Simulation summary

| crystal | space group | system | theory | remark | result |
|---|---|---|---|---|---|
| tantalum monoarsenide | I41md, No. 109 | freestanding 0.67 nm (112) film, 6 atomic layers, unlike faces with the top one Ta-terminated | RPBE on rescaled r2SCAN geometries | functionals differ widely on its moments | largest atomic moment, m_max 0.30 μ_B; lowest site magnetic moment (largest moment taken as positive) -0.24 μ_B; net magnetic moment per 12-atom cell (sum of atomic moments) 0.14 μ_B |
| a free-standing (110) film of 8 cation layers cut from monoclinic (P21/c) HfO2 | - | 1×2 cell, bare | r2SCAN+rVV10 | not checked against measurements | surface energy (mean of both faces) 1.90 J m⁻²; ΔE vs. bulk monoclinic (P21/c) 561.2 meV per cation; magnitude of the vacuum-level offset between the two faces 0.00 eV |
| IrAl | Pm-3m, No. 221 | (110) slab, 16.9 Å slab, relaxed in the 1×1 cell, cut between atomic planes 2.12 Å apart, with Ir and Al outermost on both sides, for the outermost Al atom | r2SCAN | - | atomic displacement along the outward surface normal from the bulk-truncated position 0.12 angstrom; in-plane shift Δr∥ from the bulk lattice site 0.00 angstrom; Bader charge 1.88 e; shortest aluminum-iridium distance 2.6 angstrom |
| free-standing (110) slab of tetragonal (P42/nmc) ZrO2 with 2 cation layers | - | indexed on a 3.6 × 3.6 × 5.2 Å cell, with 2 H2O taken up on each face per 26 Å² cell | LDA on r2SCAN+rVV10 geometries | the same calculation in r2SCAN+rVV10 missed its lab check; the bare film was held to its symmetry | [E(slab + n H2O) − E(bare slab) − n E(H2O)]/n -2.845 eV |